First-principles data

At the r²SCAN level, a Ca(Mo) center in Mo3Si (space group Pm-3n) shows a q_Bader(Ca) of 1.00 e, a local magnetic moment on Ca of 0 Bohr magnetons, a defect relaxation volume of 6.5 Å^3, a d_min(Ca-Mo) of 2.47 Å and a d_min(Ca-Si) of 2.77 Å.

At the r2SCAN+rVV10 level, individual Ca atom on a free-standing 1H-MoSe2 monolayer in which O occupies one Se site of the upper Se plane (landing site for approach from below) shows a net atomic charge of Ca from Bader analysis of 1.11 e, a Ca magnetic moment (Hirshfeld) of 0.56 Bohr magnetons, a total spin magnetic moment of 2 Bohr magnetons and a d_min(Ca–Se) of 2.83 Å.

At the r²SCAN level, an excess Ca atom in non-crystalline La2Si2O7 (charge: +2, configurational average over supercells) (remark: a learned potential made the glass) shows a Ca Bader charge, transition-state configuration of migration of 1.60 e, a total magnetic moment at the transition state of migration of 0.0 Bohr magnetons, a NN distance of Ca (migration transition state, TS) of 2.28 Å and an E_strain(TS) of the amorphous host, migration of 2.76 eV.

According to r²SCAN, La(Ca)-v(Ca) in CaF2 (space group Fm-3m) (in the q = -1 charge state) has a mean Bader charge per atom for 3 Ca atoms lying 5.0 Å from the defect center of 1.69 e.